monoclinic Cs2NiRhS4 (P2/m), (3,3) superlattice by DFT-r2SCAN → average DOS within approximately ±0.4 eV of the Fermi level 0.291 states/eV per atom, spin polarisation near the Fermi level 87.68 %, max. atomic spin moment ms 0.967 Bohr magnetons
cubic Hf4C (Pm-3m) by SCAN → average DOS within approximately ±0.4 eV of the Fermi level 1.089 states/eV per atom